First-principles data

With HSE06, we obtain for monoclinic Sr<sub>3</sub>Cu<sub>3</sub>Mn<sub>2</sub>O<sub>4</sub>Se<sub>3</sub> (Pm, no. 6) a computed bandgap energy of 0.00 eV.

Calculations on cubic NaBaScWO<sub>6</sub> (F-43m, no. 216) with r²SCAN yield a computed bandgap energy of 2.73 eV.

Calculations on tetragonal Rb<sub>2</sub>TeO<sub>2</sub>F<sub>4</sub> (I4/mmm, no. 139) with HSE06 yield a computed bandgap energy of 5.31 eV.

Calculations on tetragonal Y<sub>3</sub>SiTe<sub>2</sub> (I4/mmm, no. 139) with r²SCAN+rVV10 yield a computed bandgap energy of 0.00 eV.

Calculations on monoclinic Lu<sub>5</sub>Y<sub>6</sub>AgO<sub>18</sub> (Cm, no. 8) with HSE06 yield a computed bandgap energy of 2.00 eV.

Calculations on orthorhombic CsSi<sub>3</sub>BP<sub>4</sub> (Pbcm, no. 57) with HSE06 yield a computed bandgap energy of 1.92 eV.

With HSE06, we obtain for monoclinic GdMg<sub>11</sub>TiSi<sub>11</sub>O<sub>36</sub> (Pm, no. 6) a computed bandgap energy of 3.30 eV.

With G0W0 with spin-orbit coupling, we obtain for monoclinic Cs<sub>6</sub>AlSb<sub>3</sub> (P2<sub>1</sub>/m, no. 11) a computed bandgap energy of 1.59 eV.